DFT results

According to PBEsol, intermetallic NiAuSn8(010) surface in C222, orthorhombic (d_slab = 17.1 Å) has a work function of 4.00 eV.
According to WC, L10 NiCu(110) surface in P4/mmm, tetragonal (d_slab = 3.5 Å) has a magnetic moment of 0.28 μ_B/atom.
At the PBEsol level, Sn4GeS3Te2 in R3m, rhombohedral shows a mean atomic volume of 25.6 A^3/atom.
According to PBE, GeSi2O6 in C2, monoclinic has an a of 8.802 Å, a unit-cell edge length b of 4.999 Å, a cell length c of 5.586 Å, a mass per unit volume of 3.037 g/cm^3 and an average nearest-neighbor distance of 1.656 Å.
At the MACE-MPA-0+D3(BJ) (machine-learned potential) level, a neutral lithium interstitial defect (Li_i) in In5Ga2AlSb8 (indium gallium aluminum antimonide) in Amm2, orthorhombic (32-atom supercell, elemental reference states) shows a ΔE_f of -0.39 eV.
According to PBEsol, chalcopyrite CuInS2 in I-42d has an a of 5.488 Å and a cell length c of 11.04 Å. In the lab, it shows a = 5.51, c = 11.05 Å (roquesite).
At the LDA level, tin incorporated on the aluminum sublattice (SnAl) in intermetallic Al2Cu in Immm, orthorhombic (1 out of 18) (remark: doubtful: it includes the strain energy of another functional's geometry) shows a substitutional energy of 1.04 eV.
According to PBEsol, Ta2Nb2V2C5N in Pm, monoclinic has a mass per unit volume of 9.215 g/cm^3, an average nearest-neighbor distance of 2.077 Å, an a of 5.032 Å, a unit-cell edge length b of 5.828 Å, a cell length c of 5.040 Å and a β angle of the conventional unit cell of 118.1 °.
According to PET-OMat-S (machine-learned potential), intermetallic NiCu3(110) surface in Pmmm, orthorhombic (d_slab = 4.1 Å) has a surface energy of 1.60 J m⁻².
At the PET-OMat-S+D3(BJ) (machine-learned potential) level, KH2N(100) surface in P4_2/ncm, tetragonal (d_slab = 7.4 Å) shows a surface energy of 0.22 J m⁻².
According to PBEsol, Fe3C in Pnma has an electronic DOS in a window of about ±0.4 eV centered on the Fermi energy of 0.973 states/eV per atom, a DOS spin polarization near E_F of -3.15 % and a maximum atom-resolved spin moment of 1.722 μB.
At the PBEsol level, the (110) surface of RhCuAl2 in P4/mmm (6.3 Å film) shows a surface energy of 1.58 J m⁻².